Computed values

At the r²SCAN+rVV10 level, NF3 (nitrogen(III) fluoride) (No. 197) shows an E_form of -0.55 eV/atom.
At the r2SCAN meta-GGA level, InGaAl2Bi3As (No. 8) shows an E_form of -0.10 eV/atom.